Si: the Si(001) surface with 1 Br, 1 Cl and 2 H added, structure cc0c62
functional: PBEsol
E − E_initial: -2.10 eV